We ran r2SCAN+rVV10 on SrAu2GeS4 (I222) and found that its E_form is -0.8 eV/atom.